Simulation summary

GaIn$_{2}$P$_{3}$ (P3m1)
functional: DFT-HSE06
calculated E$_{gap}$: 1.39 eV